Formula	Symmetry	System	Functional	Remark	Result	experiment
Sr2MgReSe6	Fm-3m	-	WC	-	density of states within about 0.2 eV of the Fermi energy 0.777 states/eV per atom	-
WMoSSe3	P3m1	under uniaxial strain of +1% in the [11-20] direction	PBE+D3(BJ)	-	lattice constant a 3.250 Å; lattice parameter c 12.56 Å; crystallographic density Dx 7.882 g cm⁻³; mean nearest-neighbour distance 2.488 Å; minimum distance from S to its nearest neighbors 2.410 Å; d_max from S to its first coordination shell 2.418 Å	-
MgHg5Se3Te3	P3m1	using the MgCd5Se3Te3 cell parameters	DFT (PBEsol)	doubtful: the k-mesh, or the interpolation on it, may be too coarse	G_Hill 10.59 GPa; polycrystalline Young's modulus (Hill) 29.57 GPa; c11 62.17 GPa; c12 47.02 GPa; Poisson's ratio from the Hill-averaged bulk and shear moduli 0.396; longitudinal sound speed in the polycrystalline material 2.882 km s⁻¹	-
ordered Ge0.125Si0.875	Pmm2	pressure: 2 GPa	Tersoff (force field)	-	lowest zone-centre optic mode frequency (negative when imaginary) 136.4 cm⁻¹	-
Mn6NiAlC2	P4/mmm	-	PET-OMat-S (machine-learned potential)	-	c44 64.09 GPa	-
MgSc6HfO12	C2	-1.5% biaxial strain in the (001) plane	SevenNet-l3i5 (machine-learned potential)	-	volume per atom 14 Å³/atom	-
RuWCN	Pmm2	-	DFT (PBE)	-	crystallographic density Dx 12.61 g cm⁻³; mean nearest-neighbour distance 2.159 Å; lattice constant a 2.836 Å; length of lattice vector b 2.951 Å; lattice parameter c 4.894 Å; avg. NN distance at the Ru site (6 neighbors) 2.200 Å	-
B2 NiAl	-	-3% biaxial strain parallel to (110), zero out-of-plane strain	MS2	-	calculated E_gap 0.0 eV	unstrained NiAl (CsCl structure, Pm-3m): band gap = 0 eV (metallic, no gap)
CeMo2CSi2	P4/mmm	(110) plane strained biaxially by +1%	DFT (r2SCAN)	doubtful	density of states within about 0.2 eV of the Fermi energy 0.735 states/eV per atom	-
CuSn2SbCl8	P4mm	-	DFT-LDA	-	formation energy -0.8 eV per atom	-
α-NaS	P-62m	at 0.5 GPa	PET-OMAD-S (machine-learned potential)	-	lowest zone-centre optic mode frequency (negative when imaginary) 58.43 cm⁻¹	-
CdZnSeTe	P3m1	(11-20) plane strained biaxially by +2.25%	hybrid DFT (HSE06)	-	calculated minimum vertical band gap 1.297 eV	-
ordered GeSe0.5Te0.5	-	isolated sheet, -1% in-plane uniaxial strain perpendicular to the shortest lattice vector	r²SCAN+rVV10	doubtful: two programs disagree under rev-vdW-DF2	d_max from Te to its first coordination shell 3.456 Å	-
Zn2Ga2C3	R3m	using the Zn2Sn2C3 cell parameters	revTPSS	-	calculated E_gap 0.0 eV	-
NdHoNi2O6	P4/mmm	-	PBE+U	-	lattice constant a 3.785 Å; lattice parameter c 7.570 Å	-
tetragonal perovskite BaTiO3	-	-	DFT (PBEsol)	doubtful	d_max from Ti to its first coordination shell 2.186 Å	-
W3NbSe6Te2	P3m1	-	PBE+D3(BJ)	-	crystallographic density Dx 8.954 g cm⁻³; mean nearest-neighbour distance 2.584 Å; lattice constant a 3.369 Å; lattice parameter c 25.91 Å; avg. NN distance at the Nb site (6 neighbors) 2.583 Å	-
ordered PtSi0.25Ge0.75	Pm	-	DFT (PBEsol)	-	density of states within about 0.2 eV of the Fermi energy 0.240 states/eV per atom	-
NbMo3C2N2	P3m1	(0001) plane strained biaxially by +3.6%	PET-MAD-S 1.6 (machine-learned potential)	-	volume per atom 11 Å³/atom	-
InGaAsSb	P3m1	(10-10) plane strained biaxially by -1.6%	SevenNet-l3i5 (machine-learned potential)	-	E_strain 3.247 meV/atom; half-trace of the in-plane stress tensor (compression negative) -1.085 GPa	-
Ga2Al2SbAs3	Cm	-	GLLB-SC	-	calculated E_gap 1.1 eV	-
In6N3P2As	P3m1	-	DFT-LDA	-	calculated E_gap 0.0 eV	-
Mg5Co9P7	P-6	-	DFT (PBEsol)	-	density of states within about 0.4 eV of the Fermi energy 0.635 states/eV per atom	-
CoPd	P4/mmm	spin polarisation off	DFT (PBE)	-	density of states within about 0.4 eV of the Fermi energy 2.438 states/eV per atom; energy relative to the ferromagnetically initialized state 435.0 meV per Co atom	-